Simulation summary

When the aqueous conversion of [NiCl3(OH)(H2O)2]²⁻ (octahedral, triplet) to [NiCl3(OH)]²⁻ (tetrahedral, triplet) (atom balance closed with H2O(liq)) is calculated with ωB97M-V/SMD//B3LYP-D4 with 12 explicit outer waters and a learned potential's vibrations (remark: not checked against measurements; unsure by about 10 kJ/mol; a species may have a lower form), the ΔG°(25 °C) is 20.0 kJ/mol.